DFT results

Crystal & Space group & Case & Method & Result \\
\hline
PbHg2ZnS4 & I-42m & - & HSE06 hybrid DFT & calculated E_gap 1.4 eV \\
Ti₂V₃Cr intermetallic & R-3m, no. 166 & - & HSE06 hybrid DFT & mean atomic volume 14 Å³/atom \\
Ba₃GeO₅ & P-43m, no. 215 & - & SevenNet-l3i5 (machine-learned potential) & longitudinal wave velocity of the polycrystalline aggregate 4.440 km s⁻¹; isotropic aggregate VS 2.136 km s⁻¹; Debye temperature derived from elastic moduli 263.4 K \\
CdSiF₆ & R-3, no. 148 & (10-10) biaxial strain, ε = -2% & SevenNet-0 (machine-learned potential) & E_strained − E_unstrained 2.286 meV per atom; ⟨σ∥⟩ (tension positive) -1.341 GPa \\